LDA run on O1 Pb1 Sn1 Sr2 in P4/mmm, No. 123 (remark: doubtful: it includes the strain energy of another functional's geometry) finished: energy relative to the composition-weighted average of Sr3SnO and Pb3SnO in their Pm-3m forms = -79.07 meV per atom